HSE06 run on V3(BO3)2 (space group Pnnm) finished: calculated minimum direct energy gap = 3.65 eV, ρ = 4.13 g/cm3, energy above the convex hull of competing phases = 20 meV atom⁻¹